First-principles data

When substitutional Al on Ru sites at the RuAl(110)/O-terminated α-quartz SiO2(0001) coincidence interface (single antisite per 1.26 nm², domain-matched 10:6 in surface cells, rotated 0°, residual strain of 1.1% and -1% in the SiO2) is calculated with DFT (PBEsol) (remark: not checked against measurements; an idealized interface, with no sites tried inside the SiO2; the partner has distorted; the interface was relaxed in a higher electronic state), the ΔE_seg for the lowest-energy segregation site, bulk RuAl substitutional reference (negative = attractive) is -2.08 eV.
We ran r2SCAN meta-GGA on Co substituting for Al at the coincidence interface of RuAl(110) with N-terminated TiN(111) (substituting on the most compressed Al site, one solute atom per 1.64 nm², matched at 13:21 surface cells, rotated by 11.3°, TiN strained by 1.7% and -1.2%) (remark: not checked against measurements; an idealized interface, with no sites tried inside the TiN) and found that its E_seg relative to a substitutional site in bulk RuAl (negative if bound) is 0.14 eV.
When Mn in place of Al at the Σ = 9 (221) symmetric tilt grain boundary (tilt axis [1-10]) in CsCl-type RuAl (1 solute atom per 0.80 nm²) is calculated with RPBE (remark: not checked against measurements), the ΔE_seg for the lowest-energy segregation site, bulk RuAl substitutional reference (negative = attractive) is 0.02 eV.